At the rev-vdW-DF2 level, PbSiCSn in R3m (at 1.5 GPa) shows a relative volume variation of -2.343 %.
According to r²SCAN, NbAg in P4/nmm (+1% biaxial strain in the (001) plane) has a (001) out-of-plane strain of -1.009 %.
At the PBE+D3(BJ) level, BiSbSeTe₂ in R3m (at 1.5 GPa) shows a relative volume variation of -3.333 %.
At the PBEsol level, Ti₃SiO₈ in Cmmm (+2.4% shear strain between [010] and [100]) shows a hole effective mass m_h* harmonically averaged over directions of 2.439 m0, a strain energy of 0.943 meV atom⁻¹ and a tangential stress of 1.323 GPa.